DFT results

Au2Cu5 in C2/m, No. 12 by DFT (PBEsol) → density of states within about 0.2 eV of the Fermi energy 0.288 states/eV per atom
CaZrCo4Si4 (010) in C2/m, No. 12, 7.6 Å thin film by DFT (PBE) → density of states within about 0.2 eV of the Fermi energy 0.677 states/eV per atom
Al3Ni2 in R-3m, (10-11) surface, 7.1 Å film by DFT (PBEsol) → density of states within about 0.2 eV of the Fermi energy 0.608 states/eV per atom
CoPd2Ni (110) in Pmm2, No. 25, 4.3 Å thin film by DFT (PBEsol) → density of states within about 0.2 eV of the Fermi energy 1.254 states/eV per atom, spin polarization near the Fermi level -69.52 %, maximum site-projected spin moment 2.021 μB
PtNiSi2 (010) in Pmc2_1, No. 26, 11.5 Å thin film by DFT-LDA → density of states within about 0.2 eV of the Fermi energy 0.490 states/eV per atom
selenium monosulfide (001) in P4/mmm, No. 123, 13.7 Å thin film by DFT-LDA → density of states within about 0.2 eV of the Fermi energy 0.420 states/eV per atom
Sn4As3 in R-3m, No. 166 by DFT (PBEsol) (remark: doubtful) → density of states within about 0.2 eV of the Fermi energy 0.362 states/eV per atom
rock-salt hafnium carbide (001) in Fm-3m, No. 225, 11.5 Å thin film by SCAN → density of states within about 0.2 eV of the Fermi energy 0.128 states/eV per atom
3R-tantalum disulfide by DFT (PBE) → density of states within about 0.2 eV of the Fermi energy 0.729 states/eV per atom, average electron speed at the Fermi level 2.783 10⁵ m/s
Ti2S2Se in P-3m1, No. 164, sheet, number of layers: 1 by DFT (PBEsol) (remark: doubtful) → density of states within about 0.2 eV of the Fermi energy 0.678 states/eV per atom
HfTa2Ge2Si4 in C222, (001) surface, 13.4 Å film by DFT (PBEsol) → density of states within about 0.2 eV of the Fermi energy 0.491 states/eV per atom
YIn3, (111) film, roughly 10 Å in thickness, outermost In sites occupied by Tl by DFT (PBE) (remark: doubtful) → density of states within about 0.2 eV of the Fermi energy 0.552 states/eV per atom
CuSn4 in Ccce, No. 68 by DFT (PBEsol) → density of states within about 0.2 eV of the Fermi energy 0.428 states/eV per atom
Nb2WMo3 (010) in Cmm2, No. 35, 4.5 Å thin film by DFT (PBE) → density of states within about 0.2 eV of the Fermi energy 1.087 states/eV per atom
HfNbCN (11-20) in R3m, No. 160, 6.3 Å thin film by DFT-LDA (remark: doubtful) → density of states within about 0.2 eV of the Fermi energy 0.426 states/eV per atom
L10 iron palladium (110), 9.6 Å thin film by DFT (PBE) → density of states within about 0.2 eV of the Fermi energy 0.893 states/eV per atom, spin polarization near the Fermi level -68.06 %, maximum site-projected spin moment 3.140 μB
CaBi2 (001) in Cmcm, No. 63, 6.8 Å thin film by DFT (PBEsol) (remark: doubtful) → density of states within about 0.2 eV of the Fermi energy 0.936 states/eV per atom
Ru2IrCo in I4/mmm, (100) surface, 5.6 Å film by DFT (PBE) → density of states within about 0.2 eV of the Fermi energy 1.780 states/eV per atom
tantalum carbide in P6_3mc, No. 186 by DFT (PBEsol) (remark: doubtful) → density of states within about 0.2 eV of the Fermi energy 0.355 states/eV per atom
Ag, (0001) film, about 7 Å thick by r2SCAN+SOC → density of states within about 0.2 eV of the Fermi energy 0.279 states/eV per atom
NaAlGe (100) in P4/nmm, No. 129, 8.3 Å thin film by DFT (PBE) (remark: doubtful) → density of states within about 0.2 eV of the Fermi energy 0.117 states/eV per atom
InBP2 in P3m1, No. 156 by DFT-LDA → density of states within about 0.2 eV of the Fermi energy 0.123 states/eV per atom
1T-niobium disulfide, sheet, 5 layers thick by r2SCAN meta-GGA → density of states within about 0.2 eV of the Fermi energy 0.547 states/eV per atom
In3GaBi4 (001) in I-42m, No. 121, 9.8 Å thin film by DFT (PBEsol) (remark: doubtful) → density of states within about 0.2 eV of the Fermi energy 0.181 states/eV per atom